{"formula": "H2PO4⁻ pathway for Si–N cleavage of the SiO_xN_y model cluster Si(OSiH3)(NH2)2-NHSiH3 in water", "case": "associative attack at 1 molar etchant, with 3 more water molecules included explicitly", "xc": "PBE0-D3(BJ)/SMD//B3LYP-D4", "remark": "this method missed its lab check", "ΔG of the product complex vs. separated reactants (25 °C) [kJ/mol]": -25.6}
{"formula": "Ruddlesden-Popper Ba3Hf2O7", "case": "(001) film at -2% biaxial strain, space group Ccce, the ideal Ruddlesden-Popper cell's axes a ≤ b, single domain at 0 K and fixed strain", "xc": "r2SCAN+rVV10 with PBEsol's Born charges and ε∞", "remark": "not checked against measurements; its symmetry isn't settled", "mean static dielectric constant ε0": 25.1, "out-of-plane static dielectric constant": 24.6, "static dielectric constant along a": 25.3, "static dielectric tensor component εbb": 25.3, "static relative permittivity along the c axis": 24.6}
{"formula": "scandium trialuminide (Al3Sc)", "sg": "Pm-3m, cubic", "case": "L1_2, strain applied along the (110) plane normal, no lateral relaxation", "xc": "RPBE", "remark": "not checked against measurements; in r2SCAN an instability sets in before the peak", "ideal strength under uniaxial strain (first maximum of the true stress) [GPa]": 13.7, "ε_eng at peak tensile stress [%]": 36}
{"formula": "amorphous Ga-Zn oxide (Ga:Zn = 2:1)", "case": "O atom (bonded to 2 Ga and 2 Zn; 2.62 Å from the defect) at an O vacancy (charge +2; the missing O was bonded to 3 Ga and 1 Zn; nearest metals Ga at 2.4 Å, Ga at 2.4 Å, Ga at 2.5 Å, Zn at 2.7 Å and Zn at 3.0 Å)", "xc": "r2SCAN", "remark": "not checked against measurements; a learned potential made the glass; includes a lasting rearrangement of the glass; without the cell's charged background, about 0.2 eV higher per unit of positive charge; with the core hole its sign may differ", "initial-state oxygen 1s core-electron binding energy minus its mean value in the film without defects [eV]": 0.39, "defect-induced initial-state shift in the O 1s binding energy of the same atom [eV]": 0.47}
{"formula": "an N dangling bond (backed by two Si) with Se in place of the N near the interface of Si3N4 on the polar faces of Al0.25Ga0.75N", "case": "1.8 Å into the amorphous Si3N4 from interface 2, the N face, (000-1), of Al0.25Ga0.75N against Si3N4", "xc": "HSE06", "remark": "one site in one model; not checked against measurements", "passivation reaction energy (negative if exothermic) exchanging atoms with trigonal Se and N2 molecules (Fermi level at mid-gap of Al0.25Ga0.75N) [eV]": -1.30}
{"formula": "TS of the protolysis GaH(C2H5)2(g) + H2(g) → GaH2(C2H5)(g) + C2H6(g)", "case": "on the singlet potential energy surface", "xc": "ωB97X-D3(BJ)", "interatomic distance R(H-C) of the incipient bond [Å]": 1.51, "Mayer bond order (MBO) of the H–C bond being formed": 0.28}
{"formula": "uncovered (0001) face of ruthenium", "case": "I atom (bonded to Ti, and to 3 Ru of the surface; one of 2 alike) of intact adsorbed TiI4, at a coverage of 0.99/nm²", "xc": "r2SCAN+rVV10", "remark": "partly dissociated, with a bond stretched by over 18%; at best metastable, as a reacted form is lower", "bond length d(I-Ti) [Å]": 3.12, "min. I-Ru bond length (to surface) [Å]": 2.76, "longest I–Ru bond length to the surface [Å]": 2.89, "height above the topmost non-hydrogen atom of the adsorbate-free surface [Å]": 2.3}
{"formula": "wurtzite aluminium nitride", "sg": "P63mc, hexagonal", "case": "V_Al-Zr_Al pair, -1 charge state, S = 1/2, symmetry close to C1", "xc": "PBEsol on HSE06 geometries", "integrated spin density summed over all Al sites [electrons]": 0.03, "integrated spin density summed over all N sites [electrons]": 0.97, "integrated spin density summed over all Zr sites [electrons]": 0.00}
{"formula": "amorphous carbon-doped silicon oxide (SiCOH) with a methyl/Si molar ratio of unity (represented by Si22C22O33H66)", "case": "reaction Si-CH3 + HBr → Si-Br + CH4 of one molecule with one Si-CH3 bond, at one 1.84 Å bond picked as typical, with the attacked Si bonded to O at 1.63, O at 1.63, O at 1.63 and C at 1.84 Å, and the leaving C to 3 H and 1 Si at angles of 111°, 111° and 111° to the bond, at the transition state", "xc": "r2SCAN+rVV10", "remark": "the glass is a bond-switching model", "wavenumber of the imaginary mode with the remaining glass immobilised [cm-1]": 217, "distance between the attacked Si and the leaving C [Å]": 2.34, "distance of the molecule's bromine atom from the attacked silicon atom [Å]": 2.95, "r(Br_mol···H_transferred) [Å]": 2.28, "internuclear distance r from the migrating H to the leaving-group C [Å]": 1.15}
{"formula": "monoclinic HfO2(-111) hydroxylated to 2.3 bridged and 2.3 terminal OH groups/nm²", "case": "surface O atom (bonded to 3 Hf, and to Si of the adsorbate; 1.0 Å below the adsorbate-free surface's top heavy atom) beside intact adsorbed SiH3Cl, at a coverage of 0.76/nm²", "xc": "PBEsol ΔSCF on r2SCAN+rVV10 geometries", "remark": "its lab check passed, but had no case like this; partly dissociated, with a bond stretched by over 18%; at best metastable, as a reacted form is lower", "O 1s BE (vs. E_vac of the adsorbate-free surface, one-point calibration to experiment) [eV]": 536.32, "EB(O 1s) − EB(substrate O 1s) [eV]": 0.98}
{"formula": "amorphous Ga-Zn-O with Ga:Zn = 1:1", "case": "O atom (neighbours Ga at 1.91 Å (which has 4 O), Zn at 1.96 Å (3 O), Zn at 2.07 Å (4 O), Zn at 2.14 Å (4 O); 3.06 Å from the defect) at an O vacancy with one H 2.2 Å away (charge -1; as H on metal; the missing O was bonded to 1 Ga and 3 Zn; the metals nearest to the vacant site are Ga at 1.5 Å, Zn at 1.7 Å, Zn at 1.8 Å, Zn at 2.0 Å and Ga at 3.3 Å)", "xc": "r2SCAN ΔSCF", "remark": "not checked against measurements; a learned potential made the glass; metals trap two of the electrons; without the cell's charged background, about 0.2 eV higher per unit of positive charge", "O 1s BE shift vs. mean O BE of the defect-free film [eV]": 0.35}
{"formula": "Si(100)-(2×1) with the dangling bond of each dimer atom saturated by H", "case": "band of the rock of CH3 bonded to O (4 modes per cell) at the reacting site after the step Si-H* + SiPh(OMe)3 → Si-SiPh(OMe)2* + MeOH, slab model with a cell area of 1.2 nm²", "xc": "r2SCAN+rVV10", "remark": "not checked against measurements; the product may have lower forms", "infrared intensity I⊥ (per cell, field perpendicular to the surface plane) [km/mol]": 1.2}
{"formula": "amorphous In-Ga-Zn oxide (In:Ga:Zn = 3:1:1)", "case": "O atom (bonded to 2 In and 1 Zn; 3.01 Å from the defect) at an O vacancy (charge +2; the missing O was bonded to 3 In; nearest metals In at 2.4 Å, In at 2.5 Å, In at 3.0 Å, Zn at 3.1 Å and In at 3.2 Å)", "xc": "HSE06 on r2SCAN geometries", "remark": "such values missed their lab check; a learned potential made the glass", "C_Q(¹⁷O) [MHz]": 6.19}
{"formula": "aqueous conversion of [RuO2(C3H3O4)(OH)(H2O)] (trigonal bipyramidal, triplet, ligand bound by 1 carboxyl O, protonated at carboxyl O) to [RuO2(C3H4O4)(OH)2] (trigonal bipyramidal, singlet, ligand bound by 1 carboxyl O, protonated at carboxyl O ×2)", "case": "balanced by liquid water; ligand, in any protonation state: malonate", "xc": "PBE0-D3(BJ)/SMD//B3LYP-D4 with no outer waters", "remark": "not checked against measurements", "standard Gibbs free energy change at 25 °C [kJ/mol]": 25.3}
{"formula": "decomposition of Al(CH3)2Cl* to Al(CH3)2* + Cl* over Al/Co-terminated CoAl(110) in the presence of coadsorbed PF3 (3.3 nm⁻²)", "case": "periodic surface cell of 0.91 square nanometres", "xc": "harmonic transition-state theory on optB88-vdW//rev-vdW-DF2", "remark": "the same calculation in rev-vdW-DF2 missed its lab check on clean surfaces' barriers; the saddle is mainly another motion than the bond's breaking; may be too fast, as any rise to the separated fragments isn't counted", "log10 of the reactive sticking coefficient at 300 °C, neglecting site blocking by the layer": 0.0}
{"formula": "amorphous In-Ga-O with In:Ga = 1:2", "case": "In atom (bonded to 5 O; to 6 O without the defect; 3.85 Å from the defect) at interstitial H (charge -1; as H on metal; nearest metals Ga at 1.5 Å, Ga at 1.9 Å, Ga at 2.8 Å, In at 3.0 Å and Ga at 3.1 Å)", "xc": "r2SCAN", "remark": "not checked against measurements; a learned potential made the glass; usually not the lowest form at this charge; without the cell's charged background, about 0.2 eV higher per unit of positive charge; with the core hole its sign may differ", "initial-state indium 1s core-electron binding energy minus its mean value in the film without defects [eV]": 0.33, "defect-induced initial-state shift in the In 1s binding energy of the same atom [eV]": 0.11}
{"formula": "TaN", "sg": "P-6m2", "case": "WC-type structure, in tension along [2-1-13], other stresses relaxed", "xc": "PBEsol", "remark": "not checked against measurements; in r2SCAN an instability sets in before the peak", "ε_eng at peak tensile stress [%]": 17.5}
{"formula": "sublimation Al2(C8H18As)2(Et)4(s) → Al2(C8H18As)2(Et)4(g) (C8H18As has SMILES CC(C)(C)[As-]C(C)(C)C)", "case": "hypothetical molecular crystal built by substitution into the In analogue's structure, P2/c, 2 f.u. per primitive cell", "xc": "rev-vdW-DF2", "remark": "this method missed its lab check on differences between like compounds; this functional's sublimation energies depend on the pseudopotentials", "vibrationless sublimation energy Δ_subE at 0 K [kJ/mol]": 156.0, "sublimation enthalpy at 298 K from the static energy with a −2RT correction [kJ/mol]": 151.0, "static sublimation energy without molecular relaxation [kJ/mol]": 165.6, "negative of the monomer deformation energy in the crystal (−E_def) [kJ/mol]": -9.6}
{"formula": "β-Si3N4(0001) surface with 6.0 Cl atoms and 6.0 NH groups per nm²", "case": "etch step (*N)2(*NH)SiCl + HCl(g) → (*N)(*NH)SiCl2 + *NH (HCl breaking the Si-N back bond (to *N)), lateral cell size: 1.50 nm²", "xc": "r2SCAN+rVV10", "remark": "the product is barely a minimum; charges from the smooth valence density", "net charge of the gas-derived atoms from Bader analysis of the adsorbed product state [e]": -0.28}
{"formula": "vacancy on an O site with N incorporated, near the interface of Al2O3 on 4H-SiC(0001)", "case": "depth 0.8 Å in a-Al2O3 from interface 1, on Si-face 4H-SiC (0001)", "xc": "HISS", "remark": "one site in one model; a lower structure may be missing; not checked against measurements", "binding energy of N relative to the gas-phase atom (Fermi energy at the valence-band maximum of 4H-SiC, positive if favourable) [eV]": 2.72}
{"formula": "layered hexagonal Zn0.67Mg0.33O with Sn donors on 4.17% of the cation sublattice and compensating metal-site vacancies on 4.17% of it, flat layers imposed", "case": "fully relaxed Zn28Mg16Sn2O48 supercell, one special quasi-random structure", "xc": "r2SCAN+rVV10", "remark": "not checked against measurements", "a-axis lattice constant [Å]": 3.449, "lattice constant c [Å]": 4.359}
{"formula": "the reactant complex of the gas-phase reaction Hf(CH3)2Cp2 + HOSiH2OSiH2OH → Hf(OSiH2OSiH2OH)(CH3)2Cp + CpH", "case": "singlet; path: direct proton transfer from the second OH; second reactant: a molecular model of a pair of neighbouring silanols; surface modeled: silica", "xc": "ωB97X-D3(BJ)", "r(Hf–C) of the scissile bond [Å]": 2.49, "MBO of the Hf–C bond that breaks in the reaction": 1.76, "r(H–O) of the scissile bond [Å]": 0.97, "Hf–O separation for the bond created by the reaction [Å]": 4.60, "Mayer bond order (MBO) of the Hf–O bond created during the reaction": 0.00, "H–C separation for the bond created by the reaction [Å]": 2.87}
{"formula": "dinickel silicide (Ni2Si)", "sg": "Pnma, orthorhombic", "case": "unsupported (010) film with a thickness of 0.92 nm, made, thickness of 5 atomic planes", "xc": "r2SCAN", "remark": "this method missed its lab check on elements' work functions", "work function [eV]": 4.98}
{"formula": "corundum (aluminum(III) oxide)", "case": "Ru_Al, charge 0, spin 1/2, about C3 symmetry, nucleus: Al with 6 O at 1.85 to 1.99 Å, 3.54 Å from the atom with the most spin, mean of 3 alike", "xc": "r2SCAN on HSE06 geometries", "remark": "the isotropic part lacks core polarization", "²⁷Al isotropic hyperfine coupling constant [MHz]": 3.39, "axial part b of the aluminum-27 hyperfine interaction (A∥ = A_iso + 2b) [MHz]": 0.72}